Simulation summary

monoclinic silver manganese vanadium oxide (Ag2Mn3V3O12) in #15 / r2SCAN+U / mean Bader charge (Ag) 0.74 e / mean Bader charge (Mn) 1.72 e / mean Bader charge (V) 2.27 e / mean Bader charge (O) -1.12 e